Calculated properties

Compound & Symmetry & Case & Functional & Remark & Result \\
\hline
Ba4BiGe3 & Amm2 & (0 0 1) slab & RPBE & relaxed again to a volume 9% larger than its try's & E_ads(N) from RPBE -0.09 eV \\
B1 scandium arsenide & - & (1 0 0) slab, slab: large & RPBE & - & E_ads(N) from RPBE 1.38 eV \\
Ru-Zr-Al compound Ru2ZrAl & Fm-3m & (1 1 0) slab & RPBE & - & E_ads(N) from RPBE -1.02 eV \\
Ti2Mo2N3 & Cmmm & (201) surface & RPBE & - & E_ads(N) from RPBE -1.63 eV \\
Sc2Co3Ga & P63/mmc & (0001) surface & RPBE & - & E_ads(N) from RPBE -1.37 eV \\
Ti-Rh compound TiRh3 & Pm-3m & (1 1 1) slab & RPBE & - & E_ads(N) from RPBE -0.43 eV; E_ads(O) from RPBE -0.41 eV; ΔE_N* − ΔE_O* (RPBE) -0.02 eV \\
Mn-Ga-Al compound MnGa4Al & I4/mcm & (1 1 0) slab & RPBE & - & E_ads(N) from RPBE -0.10 eV \\
NiRuP & F-43m & (111) surface & RPBE & - & E_ads(N) from RPBE 0.71 eV; E_ads(O) from RPBE 0.89 eV; ΔE_N* − ΔE_O* (RPBE) -0.18 eV \\
COZr2 & Fd-3m & (1 0 0) slab & RPBE & - & E_ads(N) from RPBE -0.45 eV \\
Ru-Rh compound RuRh & C2/m & (0 0 1) slab & RPBE & - & E_ads(N) from RPBE -0.12 eV; E_ads(O) from RPBE 0.41 eV; ΔE_N* − ΔE_O* (RPBE) -0.54 eV \\
ZrWGe4 & P6422 & slab: large & RPBE & - & E_ads(N) from RPBE -0.72 eV \\
LaCo2As2 (lanthanum cobalt arsenide) & I4/mmm & (0 0 1) slab & RPBE & - & E_ads(N) from RPBE 0.15 eV \\